DFT results

| crystal | symmetry | case | method | remark | energy of substitution [eV] |
|---|---|---|---|---|---|
| CoAg$_{2}$Cu | Pmm2 | Zn incorporated on the Cu sublattice (ZnCu), 1 in every 8 substituted | r2SCAN | doubtful: the cells may be in different spin or electronic states, so their differences needn't come from the stated change | -0.95 |
| TiVO$_{4}$ | I4$_{1}$md | As incorporated on the O sublattice (As$_\text{O}$) (next to 1 Ti and 2 V), 1 in every 24 substituted | PBEsol | doubtful: the cell isn't fully relaxed | 6.23 |
| Rb$_{2}$KAs | P6$_{3}$/mmc | Si incorporated on the As sublattice (SiAs), 1 in every 8 substituted | HSE06 | doubtful: it includes the strain energy of another functional's geometry | 3.07 |
| Cs$_{3}$Li$_{2}$Br$_{5}$ | Cm | S incorporated on the Br sublattice (SBr) (3-fold site), 1 in every 15 substituted | PBEsol | - | 2.76 |
| Si$_{3}$C | P$\bar{6}$m2 | N incorporated on the C sublattice (NC), 1 in every 8 substituted | r2SCAN | - | 0.13 |
| MgCN$_{2}$ | R$\bar{3}$m | As incorporated on the N sublattice (AsN), 1 in every 32 substituted | SevenNet-l3i5 (machine-learned potential) | - | 3.81 |
| MgVO$_{3}$ | Cmcm | Bi incorporated on the vanadium sublattice (Bi$_\text{V}$), 1 in every 8 substituted | r2SCAN+rVV10 | - | 5.00 |
| Au$_{2}$Zn$_{2}$In | I4/mmm | Sn incorporated on the In sublattice (SnIn), 1 in every 5 substituted | r2SCAN | - | 0.25 |
| Hf$_{3}$ZrS$_{7}$Se | Pm | Pt incorporated on the Hf sublattice (PtHf) (site 2 of 3), 1 in every 6 substituted | rev-vdW-DF2 | doubtful: it includes the strain energy of another functional's geometry | 4.72 |
| BaAuAl$_{6}$ | P4/mmm | Sn incorporated on the Al sublattice (SnAl) (5-fold site), 1 in every 24 substituted | r2SCAN | - | -0.18 |
| Y$_{2}$S$_{2}$Se | Immm | P incorporated on the S sublattice (PS), 1 in every 14 substituted | PET-OMat-S (machine-learned potential) | - | 2.59 |
| Pd$_{14}$ZnAs | Amm2 | Cu incorporated on the Pd sublattice (CuPd) (site 1 of 7), 1 in every 28 substituted | r2SCAN | - | -0.17 |